Simulation summary

crystal, space group, method, high-frequency dielectric constant ε_∞ (r2SCAN)
Cs2AgBiCl6, P-3m1, r2SCAN meta-GGA, 3.26